A F atom occupying a C lattice site adjacent to a Si-site vacancy in 4H-silicon carbide (4H polytype, charge -2, spin 1/2, on the hexagonal site of Si and the quasi-cubic site of C, about C1 symmetry, nucleus: C with 4 Si at 1.88 to 1.92 Å, 2.91 Å from the atom with the most spin) was studied in r2SCAN on HSE06 geometries (remark: in a test radical the isotropic part was over 25% off the all-electron value), where its isotropic ¹³C hyperfine coupling constant equals 21.2 MHz and its ¹³C anisotropic hyperfine parameter b (A∥ = a + 2b) equals 3.87 MHz.